{"compound": "CuSn3O4", "space_group": "I4mm", "method": "rev-vdW-DF2", "mean density of states in a window of roughly ±0.4 eV centred on EF [states/eV per atom]": 0.324, "spin polarization near the Fermi level [%]": 2.66, "largest on-site spin moment [Bohr magnetons]": 0.221}
{"compound": "Ag4Au4Al", "space_group": "Cm", "method": "HSE06 hybrid DFT", "mean density of states in a window of roughly ±0.4 eV centred on EF [states/eV per atom]": 0.246}
{"compound": "BaAuGe", "space_group": "P213", "system": "In substituting for Au, 1 in 8", "method": "BLYP", "mean density of states in a window of roughly ±0.4 eV centred on EF [states/eV per atom]": 0.479}
{"compound": "Zr5Ge3N", "space_group": "P63/mcm", "system": "C atom occupying a N lattice site, 1 of 4 replaced", "method": "r2SCAN+SOC", "mean density of states in a window of roughly ±0.4 eV centred on EF [states/eV per atom]": 0.445}
{"compound": "Sn4CoFe", "space_group": "I422", "method": "GGA-PBEsol", "mean density of states in a window of roughly ±0.4 eV centred on EF [states/eV per atom]": 0.763, "spin polarization near the Fermi level [%]": -29.35, "largest on-site spin moment [Bohr magnetons]": 1.234}
{"compound": "Zn3RhLa2", "space_group": "Pmm2", "system": "Pd atom occupying a Rh lattice site, 1 of 4 replaced", "method": "HSE06 hybrid DFT", "mean density of states in a window of roughly ±0.4 eV centred on EF [states/eV per atom]": 0.617}
{"compound": "ZrHf5Si3", "space_group": "Amm2", "method": "TM", "mean density of states in a window of roughly ±0.4 eV centred on EF [states/eV per atom]": 0.553, "ΔH_mix relative to Hf2Si (P-62m) and Zr2Si (P-62m) [meV atom⁻¹]": -12.87}
{"compound": "Ca2Ir3AuGe4", "space_group": "P-4m2", "system": "neutral Au vacancy, 40-atom cell", "method": "GGA-PBEsol", "mean density of states in a window of roughly ±0.4 eV centred on EF [states/eV per atom]": 0.511}
{"compound": "CuAl2-type In2Ag", "system": "Ru atom occupying an In lattice site, 1 of 16 replaced", "method": "r2SCAN meta-GGA", "mean density of states in a window of roughly ±0.4 eV centred on EF [states/eV per atom]": 0.410}
{"compound": "Cu2Rh", "space_group": "P-3m1", "system": "Fe atom occupying a Rh lattice site, 1 of 9 replaced", "method": "HSEsol", "mean density of states in a window of roughly ±0.4 eV centred on EF [states/eV per atom]": 0.412, "largest on-site spin moment [Bohr magnetons]": 3.425}
{"compound": "Ni9TiZr2", "space_group": "P4/mmm", "system": "neutral Zr-on-Ni antisite (site 3 of 4), 48 atoms per supercell", "method": "GGA-PBEsol", "remark": "doubtful: the average over energy may be far from the value at the Fermi level itself, and can even change the other way", "mean density of states in a window of roughly ±0.4 eV centred on EF [states/eV per atom]": 0.337}
{"compound": "AgCu3Al12", "space_group": "Fmmm", "method": "vdW-DF-cx", "mean density of states in a window of roughly ±0.4 eV centred on EF [states/eV per atom]": 0.286}